Simulation summary

r²SCAN run on YPtSi [P-6m2] finished: daylight through a 10 nm film = 48 %, width of hyperbolic range = 0.00 eV, mean interband ε2 from 800 to 2500 nm = 21
r²SCAN run on Ba2Pt4AgSn3 [P-4m2] finished: formation energy = -0.74 eV/atom
r²SCAN run on ScZn2Al [P4/mmm] finished: states at the Fermi level per eV per atom of its element (Sc 3d) = 1.29, states at the Fermi level per eV per atom of its element (Zn 3d) = 0.021, states at the Fermi level per eV per atom of its element (Al 3p) = 0.50
r²SCAN+rVV10 run on C13H12N2O4S2 [P-1] finished: calculated band gap = 2.00 eV
r²SCAN run on HfNbSi [P4/nmm] finished: permittivity at 633 nm (ε1) = 1.4, permittivity at 633 nm (ε2) = 21
r²SCAN run on HfPdZn4 [P6/mmm] finished: quadrupole coupling size (Pd) = 38.2 MHz, highest NQR line (Pd) = 11.5 MHz, field gradient Vzz (Zn) = 4.60 ×10²¹ V/m², field gradient's asymmetry (Zn) = 0.00, quadrupole coupling size (Zn) = 13.6 MHz, highest NQR line (Zn) = 4.07 MHz
r²SCAN+SOC run on Zn2Cr3O8 [P6_3mc] finished: orbital moments (spins along c, Cr) = -0.024 μB, orbital moments (spins along a, Cr) = -0.028 μB
r²SCAN run on Sr2InSi2 [P4/mbm] finished: unscreened plasma energy of free electrons = 3.37 eV, least unscreened plasma energy over polarisations = 2.56 eV, lowest plasmon = 12.17 eV, sunlight absorbed by an opaque piece = 49 %, daylight through a 10 nm film = 25 %, width of hyperbolic range = 0.00 eV
r²SCAN run on Mg8CuAu2 [C2/m] finished: volume = 19.2 Å³/atom
HSE06 run on BiMg2InO6 [R3] finished: calculated band gap = 2.60 eV
r²SCAN run on MgPdGa [P-6m2] finished: states at the Fermi level per eV per atom of its element (Pd 4d) = 0.16, states at the Fermi level per eV per atom of its element (Ga 4s) = 0.060, states at the Fermi level per eV per atom of its element (Ga 4p) = 0.42
r²SCAN run on AgMg(SO4)2 [P2_1/c] finished: elastic constant (C11) = 97.1 GPa, elastic constant (C12) = 51.2 GPa, elastic constant (C13) = 34.4 GPa, elastic constant (C22) = 131 GPa, elastic constant (C23) = 53.3 GPa, elastic constant (C33) = 91.5 GPa
r²SCAN+U shifted to the HSE06 gap run on LiTiO2 [P-1] finished: refractive index at 589 nm (at 20° from b) = 2.30, refractive index at 589 nm (at 38° from c) = 2.32, refractive index at 589 nm (at 21° from a) = 2.58
r²SCAN run on Mn3CoPt12 [P4/mmm] finished: nearest neighbours (Co–Pt) = 2.74 Å, nearest neighbours (Pt–Pt) = 2.74 Å, nearest neighbours (Mn–Pt) = 2.75 Å
HSE06 run on Ti2SeS3 [R-3m] finished: calculated band gap = 0.18 eV
r²SCAN run on La3Zn2In [Cmmm] finished: interband ε2 (3 eV) = 9.1, interband ε2 (5 eV) = 6.0
r²SCAN shifted to the HSE06 gap run on Cu2MgSiS4 [I-42m] finished: onset of direct absorption at 1 per μm = 3.09 eV, calculated onset above band gap = 0.11 eV, onset of direct absorption at 10 per μm = 3.87 eV, direct absorption at 589 nm = 0.00 per μm, efficiency of an ideal solar cell 0.5 μm thick by direct absorption = 3.6 %
r²SCAN run on ErV6Sn6 [P6/mmm] finished: field gradient Vzz (V) = -6.00 ×10²¹ V/m², field gradient's asymmetry (V) = 0.95, quadrupole coupling size (V) = 7.54 MHz, highest NQR line (V) = 1.46 MHz
r²SCAN run on low-temperature phase MnBi finished: sizes of spin moments (with spin-orbit coupling, Mn) = 4.15 μB, sizes of spin moments (with spin-orbit coupling, Bi) = 0.16 μB, net spin moment (with spin-orbit coupling) = 4.00 μB per formula unit
r²SCAN+U run on Ca2CuF6 [P42/mnm] finished: magnetic moment = 0.11 μB/atom
r²SCAN run on Au12In5Ga2 [C2/m] finished: field gradient Vzz (Ga) = -3.55 ×10²¹ V/m², field gradient's asymmetry (Ga) = 0.30, quadrupole coupling size (Ga) = 14.7 MHz, highest NQR line (Ga) = 7.45 MHz
r²SCAN+U+rVV10 run on K2CdMnCl6 [Fm-3m] finished: formation energy = -1.79 eV/atom
r²SCAN run on Ni4PdAu [F-43m] finished: magnetic moment = 0.42 μB/atom
r²SCAN run on Cs2TlCa2F7 [I4/mmm] finished: calculated band gap = 5.60 eV